According to r2SCAN on HSE06 geometries, zinc incorporated on the gallium sublattice adjacent to a nitrogen monovacancy in wurtzite GaN (charge +1, spin 1/2, about Cs symmetry, nucleus: Ga with 4 N at 1.93 to 1.98 Å, 3.08 Å from the atom with the most spin, mean of 2 alike) (remark: this charge is never the stable one) has a nuclear quadrupole coupling constant (NQCC) of gallium-69 of 10.9 MHz and a spin density integrated over the atom's Voronoi cell of 0.005 electrons. According to r2SCAN on HSE06 geometries, calcium incorporated on the gallium sublattice adjacent to zinc incorporated on the gallium sublattice in beta-Ga2O3 (charge -1, spin 1/2, on the Ga site with 4 O at a mean 1.84 Å and the Ga site with 6 O at a mean 2.00 Å, about C1 symmetry, nucleus: Ga with 4 O at 1.83 to 1.87 Å, 3.38 Å from the atom with the most spin) has a nuclear quadrupole coupling constant (NQCC) of gallium-69 of -17.7 MHz and a spin density integrated over the atom's Voronoi cell of -0.002 electrons.